Calculated properties

neutral Mn atom interacting with a neutral Te atom in vacuum, lowest-lying state found, central collision (b = 0), energy in the centre-of-mass frame | scalar-relativistic Hartree-Fock (remark: not checked against measurements) | r_min(E = 1000 eV) 0.618 Å | r_min(E = 3000 eV) 0.4408 Å
neutral V atom interacting with a neutral Rh atom in vacuum, lowest-lying state found, central collision (b = 0), energy in the centre-of-mass frame | scalar-relativistic LDA (remark: not checked against measurements) | r_min(E = 1 eV) 1.470 Å | r_min(E = 3 eV) 1.434 Å | r_min(E = 10 eV) 1.344 Å | r_min(E = 30 eV) 1.205 Å | r_min(E = 100 eV) 0.999 Å | r_min(E = 300 eV) 0.797 Å
neutral Cu atom interacting with a neutral Xe atom in vacuum, lowest-lying state found, central collision (b = 0), energy in the centre-of-mass frame | scalar-relativistic ωB97M-V (remark: not checked against measurements) | r_min(E = 1 eV) 2.154 Å | r_min(E = 3 eV) 1.919 Å | r_min(E = 10 eV) 1.647 Å | r_min(E = 30 eV) 1.388 Å | r_min(E = 100 eV) 1.109 Å | r_min(E = 300 eV) 0.879 Å
an isolated pair of neutral O and Ru atoms, lowest electronic state found, head-on collision, by centre-of-mass energy | scalar-relativistic CCSD(T) (remark: not checked against measurements) | r_min(E = 1000 eV) 0.4429 Å
an isolated pair of neutral P and Lu atoms, lowest electronic state found, head-on collision, by centre-of-mass energy | scalar-relativistic r²SCAN (remark: not checked against measurements) | r_min(E = 1000 eV) 0.565 Å | r_min(E = 3000 eV) 0.3965 Å
neutral Kr atom interacting with a neutral La atom in vacuum, lowest-lying state found, central collision (b = 0), energy in the centre-of-mass frame | scalar-relativistic LDA (remark: not checked against measurements) | r_min(E = 1 eV) 2.446 Å | r_min(E = 3 eV) 2.200 Å | r_min(E = 10 eV) 1.889 Å | r_min(E = 30 eV) 1.587 Å | r_min(E = 100 eV) 1.250 Å | r_min(E = 300 eV) 0.953 Å
an isolated pair of neutral Zn and Ta atoms, lowest electronic state found, head-on collision, by centre-of-mass energy | scalar-relativistic ωB97M-V (remark: not checked against measurements; lacks spin-orbit coupling, which matters here) | r_min(E = 1 eV) 2.189 Å | r_min(E = 3 eV) 1.965 Å | r_min(E = 10 eV) 1.665 Å | r_min(E = 30 eV) 1.380 Å | r_min(E = 100 eV) 1.100 Å
neutral N atom interacting with a neutral Pb atom in vacuum, lowest-lying state found, central collision (b = 0), energy in the centre-of-mass frame | scalar-relativistic Hartree-Fock (remark: not checked against measurements; lacks spin-orbit coupling, which matters here) | r_min(E = 1 eV) 1.865 Å | r_min(E = 3 eV) 1.671 Å | r_min(E = 10 eV) 1.434 Å | r_min(E = 30 eV) 1.205 Å | r_min(E = 100 eV) 0.937 Å | r_min(E = 300 eV) 0.704 Å
neutral Cu atom interacting with a neutral Sr atom in vacuum, lowest-lying state found, central collision (b = 0), energy in the centre-of-mass frame | scalar-relativistic LDA (remark: not checked against measurements) | r_min(E = 1000 eV) 0.598 Å | r_min(E = 3000 eV) 0.4163 Å
an isolated pair of neutral W and Re atoms, lowest electronic state found, head-on collision, by centre-of-mass energy | scalar-relativistic ωB97M-V (remark: not checked against measurements) | r_min(E = 300 eV) 0.980 Å | r_min(E = 1000 eV) 0.758 Å | r_min(E = 3000 eV) 0.578 Å
neutral Mg atom interacting with a neutral Bi atom in vacuum, lowest-lying state found, central collision (b = 0), energy in the centre-of-mass frame | scalar-relativistic r²SCAN (remark: not checked against measurements) | r_min(E = 300 eV) 0.818 Å | r_min(E = 1000 eV) 0.570 Å | r_min(E = 3000 eV) 0.3941 Å
neutral V atom interacting with a neutral Ge atom in vacuum, lowest-lying state found, central collision (b = 0), energy in the centre-of-mass frame | scalar-relativistic ωB97M-V (remark: not checked against measurements) | r_min(E = 1000 eV) 0.532 Å | r_min(E = 3000 eV) 0.3739 Å
neutral P atom interacting with a neutral Br atom in vacuum, lowest-lying state found, central collision (b = 0), energy in the centre-of-mass frame | scalar-relativistic Hartree-Fock (remark: not checked against measurements) | r_min(E = 1000 eV) 0.513 Å | r_min(E = 3000 eV) 0.336 Å
neutral Ca atom interacting with a neutral Ti atom in vacuum, lowest-lying state found, central collision (b = 0), energy in the centre-of-mass frame | scalar-relativistic PBE0 (remark: not checked against measurements) | r_min(E = 1 eV) 2.074 Å | r_min(E = 3 eV) 1.801 Å | r_min(E = 10 eV) 1.505 Å | r_min(E = 30 eV) 1.238 Å | r_min(E = 100 eV) 0.943 Å | r_min(E = 300 eV) 0.711 Å
neutral Rb atom interacting with a neutral W atom in vacuum, lowest-lying state found, central collision (b = 0), energy in the centre-of-mass frame | scalar-relativistic r²SCAN (remark: not checked against measurements) | r_min(E = 300 eV) 0.938 Å | r_min(E = 1000 eV) 0.691 Å | r_min(E = 3000 eV) 0.510 Å
neutral Ir atom interacting with a neutral Bi atom in vacuum, lowest-lying state found, central collision (b = 0), energy in the centre-of-mass frame | scalar-relativistic PBE0 (remark: not checked against measurements; lacks spin-orbit coupling, which matters here) | r_min(E = 1 eV) 1.977 Å | r_min(E = 3 eV) 1.906 Å | r_min(E = 10 eV) 1.763 Å | r_min(E = 30 eV) 1.571 Å | r_min(E = 100 eV) 1.309 Å
neutral He atom interacting with a neutral As atom in vacuum, lowest-lying state found, central collision (b = 0), energy in the centre-of-mass frame | scalar-relativistic r²SCAN (remark: not checked against measurements) | r_min(E = 1000 eV) 0.2316 Å | r_min(E = 3000 eV) 0.1319 Å
free pair of neutral vanadium atoms, lowest-lying state found, central collision (b = 0), energy in the centre-of-mass frame | scalar-relativistic CCSD(T) (remark: not checked against measurements) | r_min(E = 1 eV) 1.423 Å | r_min(E = 3 eV) 1.365 Å | r_min(E = 10 eV) 1.250 Å | r_min(E = 30 eV) 1.091 Å | r_min(E = 100 eV) 0.879 Å | r_min(E = 300 eV) 0.689 Å
neutral S atom interacting with a neutral Rh atom in vacuum, lowest-lying state found, central collision (b = 0), energy in the centre-of-mass frame | scalar-relativistic CCSD(T) (remark: not checked against measurements) | r_min(E = 1 eV) 1.608 Å | r_min(E = 3 eV) 1.547 Å | r_min(E = 10 eV) 1.414 Å | r_min(E = 30 eV) 1.232 Å | r_min(E = 100 eV) 1.000 Å | r_min(E = 300 eV) 0.787 Å
neutral He atom interacting with a neutral Ni atom in vacuum, lowest-lying state found, central collision (b = 0), energy in the centre-of-mass frame | scalar-relativistic PBE0 (remark: not checked against measurements) | r_min(E = 1000 eV) 0.2213 Å | r_min(E = 3000 eV) 0.1218 Å
neutral Cl atom interacting with a neutral Ge atom in vacuum, lowest-lying state found, central collision (b = 0), energy in the centre-of-mass frame | scalar-relativistic LDA (remark: not checked against measurements) | r_min(E = 1000 eV) 0.510 Å | r_min(E = 3000 eV) 0.3378 Å
neutral Ge atom interacting with a neutral Ta atom in vacuum, lowest-lying state found, central collision (b = 0), energy in the centre-of-mass frame | scalar-relativistic r²SCAN (remark: not checked against measurements) | r_min(E = 300 eV) 0.887 Å | r_min(E = 1000 eV) 0.662 Å | r_min(E = 3000 eV) 0.4874 Å
neutral Sr atom interacting with a neutral Ru atom in vacuum, lowest-lying state found, central collision (b = 0), energy in the centre-of-mass frame | scalar-relativistic LDA (remark: not checked against measurements) | r_min(E = 1000 eV) 0.659 Å | r_min(E = 3000 eV) 0.4691 Å
neutral Ge atom interacting with a neutral Cs atom in vacuum, lowest-lying state found, central collision (b = 0), energy in the centre-of-mass frame | scalar-relativistic Hartree-Fock (remark: not checked against measurements) | r_min(E = 1000 eV) 0.668 Å | r_min(E = 3000 eV) 0.4711 Å